First-principles data

Task: estimate the r²SCAN result for a (11-20)-oriented CrRh3 surface (space group P-6m2, No. 187) (8.0 Å thick film).
Answer: work function φ 4.44 eV